Simulation summary

Compound, System, Theory, Remark, Result
clean Mo(110), "bis(tert-butylimido)bis(dimethylamido)molybdenum adsorbed on a full inhibitor layer of 3-hexyne (bound by hexyne → C6H9* + ½ H2; 3.3 per nm²), less one molecule per cell,, 1.54 nm² cell", transition-state theory on rev-vdW-DF2//r2SCAN+rVV10, not checked against measurements; with estimated vibrations, "log10[k_des,mol (s⁻¹)] at 150 °C 11.7"
"methylated amorphous SiO2 (a model of SiOCH), with 2.8 Si-CH3 and 1.4 OH per nm², carrying the product of O-H* + Ru(dmbd)(CO)3 → O-Ru(CO)3(dmbd·H)*", "H2 adsorbed, 1.45 nm² cell", transition-state theory on rev-vdW-DF2//r2SCAN+rVV10, not checked against measurements; one patch of a glass that a learned potential made; the slab may have a lower form, "log10[k_des,mol (s⁻¹)] at 150 °C 12.7; log10[k_des,mol (s⁻¹)] at 250 °C 12.7; log10[k_des,mol (s⁻¹)] at 350 °C 12.7; log10[k_des,mol (s⁻¹)] at 450 °C 12.6"
"amorphous WO3 slab with a surface OH density of 4.1 per nm², modeling the native oxide on tungsten", "tricarbonyl(trimethylenemethane)ruthenium adsorbed on a full inhibitor layer of (dimethylamino)trimethylsilane (bound by SiMe3(NMe2) + H* → SiC3H9* + C2H7N; 2.7 per nm²), 1.46 nm² cell", transition-state theory on optB88-vdW//r2SCAN+rVV10, not checked against measurements; one patch of a glass that a learned potential made; with estimated vibrations, "log10[k_des,mol (s⁻¹)] at 150 °C 11.4; log10[k_des,mol (s⁻¹)] at 250 °C 12.6"
clean W(110), "trichloro(cyclopentadienyl)hafnium adsorbed on a full inhibitor layer of acetic acid (bound by AcOH → C2H3O2* + ½ H2; 7.4 per nm²), 1.48 nm² cell", transition-state theory on optB88-vdW//r2SCAN+rVV10, not checked against measurements; with estimated vibrations, "log10[k_des,mol (s⁻¹)] at 150 °C 10.8; log10[k_des,mol (s⁻¹)] at 250 °C 12.2; log10[k_des,mol (s⁻¹)] at 350 °C 13.1"
a-HfO2 with a surface OH coverage of 6.7 per nm², "tetrakis(dimethylamido)hafnium adsorbed on a full inhibitor layer of methanethiol (bound by MeSH + OH* → CH3S* + H2O; 3.3 per nm²), 1.19 nm² cell", transition-state theory on ωB97M-V//r2SCAN+rVV10, not checked against measurements; one patch of a glass that a learned potential made; with estimated vibrations, "log10[k_des,mol (s⁻¹)] at 150 °C 11.6"
amorphous Al2O3 with 7.2 OH per nm², "MoCl5 adsorbed on a full inhibitor layer of ethanol (bound by EtOH + OH* → C2H5O* + H2O; 5.4 per nm²), 1.11 nm² cell", transition-state theory on rev-vdW-DF2//r2SCAN+rVV10, not checked against measurements; one patch of a glass that a learned potential made; the slab has a lower form; with estimated vibrations, "log10[k_des,mol (s⁻¹)] at 250 °C 12.6"
β-Si3N4(0001) with 6.0 Cl and 6.0 NH per nm², "butanethiol adsorbed, 1.50 nm² cell", transition-state theory on optB88-vdW//r2SCAN+rVV10, not checked against measurements, "log10[k_des,mol (s⁻¹)] at 150 °C 11.9; log10[k_des,mol (s⁻¹)] at 250 °C 12.8"
"Si(100)-(2×1), with one H on each dimer atom", "PH3 adsorbed, 1.18 nm² cell", transition-state theory on optB88-vdW//r2SCAN+rVV10, not checked against measurements, "log10[k_des,mol (s⁻¹)] at 150 °C 12.5; log10[k_des,mol (s⁻¹)] at 250 °C 12.9"
clean Ru(0001), "(cyclopentadienyl)tris(dimethylamido)hafnium adsorbed on a full inhibitor layer of butanethiol (bound by BuSH → C4H9S* + ½ H2; 5.7 per nm²), less one molecule per cell,, 1.57 nm² cell", transition-state theory on optB88-vdW//r2SCAN+rVV10, not checked against measurements; with estimated vibrations, "log10[k_des,mol (s⁻¹)] at 150 °C 9.4; log10[k_des,mol (s⁻¹)] at 250 °C 11.3; log10[k_des,mol (s⁻¹)] at 350 °C 12.5"
"H/Co(0001) (θ = 1 ML, fcc hollows)", "H2 adsorbed, 0.84 nm² cell", transition-state theory on rev-vdW-DF2//r2SCAN+rVV10, not checked against measurements, "log10[k_des,mol (s⁻¹)] at 150 °C 11.8; log10[k_des,mol (s⁻¹)] at 250 °C 11.7; log10[k_des,mol (s⁻¹)] at 350 °C 11.6; log10[k_des,mol (s⁻¹)] at 450 °C 11.5"
clean Cu(111), "tetrakis(tert-butoxo)hafnium adsorbed, 1.48 nm² cell", transition-state theory on rev-vdW-DF2//r2SCAN+rVV10, this method missed its lab check on desorption, "log10[k_des,mol (s⁻¹)] at 150 °C 11.7"
"native cobalt oxide, modelled as wurtzite CoO(0001) with 5.7 bridging OH/nm²", "full inhibitor layer of pyridine (bound by pyridine → pyridine*), 1.40 nm² cell, 2.8 molecules per nm²", transition-state theory on HSE06-D3(BJ)//r2SCAN+rVV10, r2SCAN+rVV10 missed its lab check on layers' densities and losses; this layer may not form, "log10[k_des,mol (s⁻¹)] at 150 °C -2.8; log10[k_des,mol (s⁻¹)] at 250 °C 1.0; log10[k_des,mol (s⁻¹)] at 350 °C 3.5; log10[k_des,mol (s⁻¹)] at 450 °C 5.3"